Simulation summary

| formula | space group | case | functional | theoretical band gap [eV] | lab value |
|---|---|---|---|---|---|
| tin copper oxide (SnCu3O4) | Pc, #7 | - | BEEF-vdW | 0.0 | - |
| V3Mo2Cr4 | P-3m1 | at 15 GPa | r2SCAN meta-GGA | 0.0 | - |
| hafnium titanium sulfide (Hf3TiS8) | - | 2D sheet, -1.5% equibiaxial in-plane strain | r2SCAN meta-GGA | 0.8 | - |
| scandium tungsten nitride (ScWN3) | R3c, #161 | at the lattice parameters of YWN3 | DD-RSH-CAM | 2.2 | - |
| palladium arsenide (Pd2As) | Cmc21, #36 | (001) in-plane biaxial strain of -1.2% | r2SCAN meta-GGA | 0.0 | unstrained Pd2As (Fe2P type (C22), P-62m): band gap 0 eV (a metal, no gap) |
| SnZrSSe3 | - | 2D sheet, ε_yy = +2%, other strain components zero, y in-plane and ⊥ shortest lattice vector | DFT-LDA | 0.0 | - |
| C20H20F6O4PS12 | P-1, #2 | under 6 GPa pressure | HSE06+D3(BJ) | 0.0 | - |
| BaZn | Pnma | - | HSE06 hybrid DFT | 0.0 | - |
| C6H5BrN2 | P-1, #2 | under 4 GPa pressure | HSE06+D3 | 2.8 | - |
| intermetallic Sc4AgNi2Zn | R-3m, #166 | - | HISS | 0.0 | - |
| cesium scandium iodide (Cs2ScI5) | P4/mmm, #123 | uniaxial [001] strain of -1.5% | DSH | 4.6 | - |
| hafnium zirconium titanium silicide (Hf2ZrTiSi4) | Pm, #6 | -4.5% strain along the [100] axis, no transverse cell relaxation | revTPSS | 0.0 | - |
| scandium iron gallium carbide (Sc2FeGaC) | P4/mmm, #123 | - | optB86b-vdW | 0.0 | - |
| AgCd2GaSe4 | Cm | - | HSEsol | 0.6 | AgCd2GaSe4 (phase not stated): band gap 1.7 eV (293 K, approximate value) |
| GaSiO3 | P-31m, #162 | under +2.25% shear between [1-100] and [0001] | HSE12 | 5.9 | - |
| scandium indium aluminum nitride (Sc2InAl2N5) | R3m, #160 | under 1.5 GPa pressure | vdW-DF-C09 | 0.8 | - |
| titanium lead oxide (Ti3PbO) | Pm-3m, #221 | - | HSE06 hybrid DFT | 0.0 | - |
| Pt3Ni5 | R3m | spins ferromagnetic | r2SCAN meta-GGA | 0.0 | - |
| TaSrNO2 | Ima2, #46 | (001) in-plane biaxial strain of -4.5% | CAM-B3LYP | 4.6 | unstrained TaSrNO2 (I4/mcm): band gap 2.1 eV |
| BeCu2GeSe4 | I-42m | - | HSE06 hybrid DFT | 0.7 | - |
| 1T-VS2 | P-3m1, #164 | -1.5% biaxial strain parallel to (10-10), zero out-of-plane strain | PBEsol+DMFT | 0.0 | - |
| Mg2Cd2HgTe5 | Cm | - | PBE0-1/3 | 2.8 | - |
| rhombohedral As | - | uniaxial [11-20] strain of +4.5% | HSE06+D3(BJ) | 0.0 | unstrained As (amorphous): band gap 1.18 eV (300 K) |
| 3C-AlN | - | - | DD-RSH-CAM | 5.5 | band gap 5.34 eV (zincblende) |